When the reaction OsO2F2(g) + e⁻ → OsO2F(g) + F⁻(g) is calculated with ωB97M-V//ωB97X-D3(BJ) (remark: not checked against measurements), the thermochemical threshold energy at 0 K is 0.03 eV. We ran LAK + Boltzmann transport with a constant mean free path on BiZr [Cmcm, No. 63] (r2SCAN structure, axes a < b < c) (remark: not checked against measurements) and found that its transverse orbital magnetoresistance Δρ/ρ (averaged over three axes, with field times mean free path at 100 T nm) is 1.2 %, its transverse orbital magnetoresistance Δρ/ρ (averaged over three axes, with field times mean free path at 1000 T nm) is 34 %, its longitudinal orbital magnetoresistance Δρ/ρ (averaged over three axes, with field times mean free path at 100 T nm) is 0.40 % and its longitudinal orbital magnetoresistance Δρ/ρ (averaged over three axes, with field times mean free path at 1000 T nm) is 8.3 %. When titanium at a Σ5 (001) twist boundary in body-centered cubic molybdenum (substituting for Mo, 2.01 solute atoms per nm²) is calculated with r2SCAN + Landauer transport (remark: this method missed its lab check on pure metals' clean boundaries; the solute hardly binds there; the solute's site lies off the boundary plane; may not be converged), the specific resistance added to the clean boundary's is 0.070 fΩ m², the specific resistance is 1.19 fΩ m², the mean electron reflection probability is 59.5 % and the Landauer conductance per area is 0.5000 ×10¹⁵ S/m². When fluorine interstitial (F_i) in amorphous In-Zn oxide with In:Zn = 2:1 (at a site where it rests at charge -1 as a fluoride ion, with F bonded to Zn at 1.99 Å, Zn at 2.17 Å, In at 2.55 Å, Fermi level at the conduction band minimum, against ½F2) is calculated with HSE06 (relaxed in HSE06) (remark: a learned potential made the glass; not checked against measurements; one site in one model), the formation energy (charge -1) is -2.88 eV.